First-principles data

## ZnSeO3 (Pbca, #61), +0.75% [100] uniaxial strain
DFT-PBEsol results
remark: doubtful
electron effective mass: 0.95 m0

## SnO2, ultrathin sheet, uniaxially strained in-plane by +2%, normal to a shortest lattice vector, remaining dimensions unchanged
vdW-DF2 results
electron effective mass: 0.35 m0

## MgCd4ZnTe6 (Cm), +0.5% biaxial strain in the (001) plane
DFT-r2SCAN results
electron effective mass: 0.11 m0

## HfGeSi2O8 (Imm2, #44), at 10 GPa
DFT-PBEsol results
electron effective mass: 0.42 m0

## Ga3InS4 (P3m1, #156)
PBE+D3(BJ) results
electron effective mass: 0.18 m0

## PbGeO2 (Cm, #8), same cell size and shape as SnGeO2
rev-vdW-DF2 results
electron effective mass: 0.47 m0

## NbYO4 (Cmmm, #65)
DFT-PBEsol results
electron effective mass: 0.87 m0

## GaAl3O6 (R-3, #148), +1% biaxial strain parallel to (0001)
DFT-PBEsol results
electron effective mass: 0.37 m0

## Hf2GeO6 (Immm)
mBJ results
electron effective mass: 0.74 m0

## Cu2ScAlO4 (C2/m)
DFT-PBEsol results
electron effective mass: 0.66 m0

## Y2Tl2S3O (Pm, #6), same cell size and shape as K2Y2S3O
MS2 results
electron effective mass: 0.65 m0

## Ga2InN3 (Cm, #8), -2% [010] uniaxial strain
DFT-PBEsol results
electron effective mass: 0.09 m0

## HfSiC2 (P3m1, #156), -1% [0001] uniaxial strain
AM05 results
electron effective mass: 0.32 m0

## NaPF4 (R-3m, #166)
rev-vdW-DF2 results
remark: doubtful
electron effective mass: 2.31 m0

## GeBi3SbTe7 (P3m1, #156), -2.25% biaxial strain parallel to (0001)
rVV10 results
remark: doubtful
electron effective mass: 0.11 m0

## Al3Sc4N7 (R3m, #160)
DFT-PBEsol results
remark: doubtful: the gap is so narrow that the bands may be inverted
electron effective mass: 0.33 m0

## LiAgP2S6 (C2)
DFT-PBE results
electron effective mass: 2.27 m0

## LuNaSSe (I41md), +0.5% uniaxial strain along [110]
PBE+D3 results
electron effective mass: 0.36 m0

## SnTiPbBaO6 (P42/mmc, #131), -0.8% [001] uniaxial strain
DFT-PBE results
electron effective mass: 0.70 m0

## Ti2AlAuO6 (Pmm2, #25), at 5 GPa
LDA+U results
remark: doubtful
electron effective mass: 1.46 m0

## In3AlPAs3 (Pm, #6), at 1.5 GPa
DFT-PBE results
electron effective mass: 0.03 m0

## AlB3N4 (P-6m2, #187), at 6 GPa
DFT (LDA) results
electron effective mass: 0.42 m0

## MgZn3O4 (P3m1), -3.6% biaxial strain in the (0001) plane
DFT-PBEsol results
remark: doubtful: the differences between the cells may be largely numerical noise or rounding
electron effective mass: 0.20 m0

## GaBP2 (P3m1, #156)
WC results
remark: doubtful: the gap is so narrow that the bands may be inverted
electron effective mass: 0.32 m0

## In2AlP2As (P3m1), +3% biaxial strain in the (0001) plane
DFT (LDA) results
electron effective mass: 0.04 m0

## MgB2H8 (P42nm), -1% biaxial strain in the (100) plane
DFT (LDA) results
electron effective mass: 0.51 m0

## Al2Ga4SbPAs4 (C2, #5), +2% biaxial strain in (001), no Poisson relaxation
DFT-PBEsol results
electron effective mass: 0.04 m0

## ZnPbTe2 (P-4m2, #115)
DFT-PBE results
remark: doubtful: the gap is so narrow that the bands may be inverted
electron effective mass: 0.23 m0

## AlGa4In3S8 (P3m1, #156)
PBE+D3(BJ) results
electron effective mass: 0.20 m0

## Ti2ZrPb3O9 (Pmm2, #25), +0.5% biaxial strain parallel to (001)
DFT-PBEsol results
remark: doubtful
electron effective mass: 1.07 m0

## GaInCu2O4 (P2/m, #10)
DFT-PBEsol results
electron effective mass: 0.49 m0

## InScN2 (P-4m2, #115)
DFT-PBEsol results
electron effective mass: 0.27 m0